Crystal, Case, Theory, Remark, Isotropic ¹⁴N hyperfine coupling a [MHz], Axial ¹⁴N hyperfine coupling b (A∥ = a + 2b) [MHz], Quadrupole coupling eQVzz/h of ¹⁴N [MHz], Net spin on the atom (in its Voronoi cell) [electrons]
wurtzite aluminum nitride, "complex of a germanium-for-aluminum substitution and a nitrogen interstitial, charge -1, spin 1/2, about Cs symmetry, nucleus: N with 3 Al at 1.87 to 1.89 Å and 1 Ge at 1.96 Å, 1.96 Å from the atom with the most spin, mean of 2 alike", PBEsol on HSE06 geometries, this charge is never the stable one, 49.0, 5.43, 1.39, 0.120